Relaxed structures from a DFT study of Ge on La's site next to a vacancy of O in La2O3 (P-3m1); on the O site with 4 La at 2.37 to 2.45 Å

They can include metastable forms, forms that only their symmetry keeps from distorting, and reference structures, such as a clean host or a free molecule. Many lattices were held, and may come from another functional. Learned potentials proposed many of the starting structures, and made any amorphous part.

A supercell with the defect (1 Ge, 47 La and 71 O atoms, charge +1), relaxed in r2SCAN:
119
Lattice="0 13.6321 0 11.8057 -6.816 0 0 -6.816 -12.254" pbc="T T T"
O 7.852 -6.827 -12.241
O 9.837 -3.392 -12.249
O 1.961 -3.017 -12.225
O 11.461 -0.15 -12.214
O 3.942 -0.011 -12.246
O 5.902 3.396 -12.232
O 4.232 -6.984 -12.135
La 9.854 -7.931 -10.753
La 0.009 -4.562 -10.797
La 3.947 -4.577 -10.792
La 7.848 -4.56 -10.766
La 11.78 -4.479 -10.773
La 3.97 2.303 -10.769
La 2.02 5.713 -10.817
La 5.934 -7.958 -10.731
La 1.982 -1.125 -10.744
La 5.849 -1.148 -10.749
La 9.819 -1.145 -10.74
La 7.848 2.234 -10.723
O 1.973 -5.662 -10.153
O 1.95 1.226 -10.153
O 7.959 -9.152 -10.12
O 11.777 -9.105 -10.084
O 9.849 -5.675 -10.133
O 3.949 -2.307 -10.058
O 7.793 -2.294 -10.122
O 5.908 1.118 -10.088
O 9.824 1.17 -10.057
O 3.937 4.534 -10.057
O 0.038 4.56 -10.096
O 5.91 -5.659 -10.036
O 1.994 5.724 -8.354
O 9.827 -7.943 -8.335
O 0.01 -4.572 -8.292
O 3.932 -4.57 -8.284
O 7.873 -4.537 -8.313
O 11.786 -4.517 -8.292
O 1.969 -1.109 -8.288
O 5.884 -1.135 -8.287
O 9.813 -1.136 -8.283
O 3.946 2.268 -8.316
O 7.86 2.262 -8.264
O 5.96 -7.955 -8.236
La 11.796 -9.101 -7.669
La 9.815 -5.693 -7.69
La 3.927 -2.295 -7.652
La 1.971 1.165 -7.727
La 0.034 4.606 -7.706
La 3.937 4.56 -7.655
La 1.975 7.954 -7.651
La 5.911 -5.667 -7.627
La 7.847 -2.276 -7.646
La 5.893 1.126 -7.631
La 9.842 1.135 -7.635
La 7.909 4.524 -7.631
O 11.758 -6.794 -6.159
O 1.953 3.453 -6.191
O 7.997 -6.751 -6.07
O 1.959 -3.357 -6.133
O 5.907 -3.403 -6.118
O 9.839 -3.427 -6.1
O 3.907 0.042 -6.113
O 7.84 -0.014 -6.087
O 5.859 3.361 -6.097
O 9.877 3.46 -6.134
O 0.017 6.721 -6.099
O 3.908 6.764 -6.088
La 11.752 -4.503 -4.934
La 1.984 -1.111 -4.719
La 3.939 2.253 -4.699
La 9.845 -7.918 -4.62
La 7.909 -4.57 -4.581
La 3.942 -4.526 -4.607
La 9.869 -1.15 -4.59
La 5.926 -1.149 -4.63
La 7.844 2.251 -4.605
La 1.96 5.683 -4.62
La 5.862 5.652 -4.598
La 0.003 9.147 -4.596
O 1.86 1.207 -4.066
O 7.901 -2.29 -3.953
O 3.894 -2.237 -3.962
O 9.852 1.148 -3.97
O 7.848 4.533 -3.989
O 5.902 7.935 -3.966
O 1.956 7.993 -3.976
O 0.072 -2.202 -3.929
O 5.856 1.143 -3.938
O 3.915 4.46 -3.926
O 9.999 -5.593 -3.828
O 0.009 4.389 -3.846
O 7.859 -4.566 -2.152
O 5.947 -1.171 -2.22
O 9.849 -1.113 -2.157
O 2.055 -0.702 -2.16
O 3.612 1.984 -2.155
O 7.835 2.25 -2.165
O 11.804 2.341 -2.153
O 5.86 5.647 -2.159
O 9.791 5.639 -2.235
O 1.989 5.756 -2.234
O 3.938 9.129 -2.169
Ge 1.886 1.19 -2.147
La 7.889 -2.285 -1.528
La 3.936 -2.184 -1.517
La 5.828 1.082 -1.503
La 9.836 1.167 -1.522
La 3.848 4.475 -1.503
La 7.842 4.521 -1.54
La 5.877 7.936 -1.518
La 1.969 8 -1.532
La 0.02 11.485 -1.506
La 9.791 -5.766 -1.43
La 0.061 4.639 -1.439
O 10.105 -3.553 -0.207
O 5.761 3.307 -0.077
O 0.007 6.766 -0.083
O 7.917 6.839 -0.063
O 1.983 10.415 -0.104
